SCAN predicts that AgBC (space group P63/mmc) has a calculated bandgap energy of 0.00 eV.
optB88-vdW gives Ta2Pt2SSe7 (space group Pm) (+2.25% equibiaxial strain in (001), other strain components zero) a calculated bandgap energy of 0.00 eV.
When AlF3 (R-3c) is measured, the band gap is 11.0 eV (approximate value). DFT (r2SCAN) gives AlF3 (space group Pm-3m) a calculated bandgap energy of 8.67 eV.
HSE06@PBE gives KLiNb2O6 (space group R3) (-3% equibiaxial strain in (0001), other strain components zero) a calculated bandgap energy of 6.05 eV.